Q: What does r2SCAN+rVV10 shifted to the HSE06 gap give for Ge(IO3)4 [#2]?
A: The photon energy hν at the 1 per micron onset of direct absorption is 4.54 eV, the theoretical excess of the optical onset over the energy gap is 0.25 eV, the photon energy hν at the 10 per micron onset of direct absorption is 4.85 eV, the α_dir(589 nm) is 0.00 per μm and the ideal PCE at 0.5 μm absorber thickness (direct transitions only) is 0.0 %.